Calculated properties

a-InGaZnO (In:Ga:Zn = 10:1:1), Zn atom (bonded to 5 O; 3.64 Å from the defect) at interstitial H (charge +1; as a hydroxyl; nearest metals Zn at 2.2 Å, In at 2.5 Å, In at 2.6 Å, In at 2.7 Å and In at 2.9 Å)
functional: HSE06 on r2SCAN geometries
remark: such values missed their lab check; a learned potential made the glass
⁶⁷Zn quadrupolar coupling constant C_Q: 20.1 MHz

gas-phase ion-pair formation e⁻ + SiH(NHMe) → SiH⁻ + NHMe⁺ (rearranged) + e⁻
functional: ωB97M-V//ωB97X-D3(BJ)
remark: not checked against measurements
minimum energy thermochemically required for the reaction at 0 K: 9.17 eV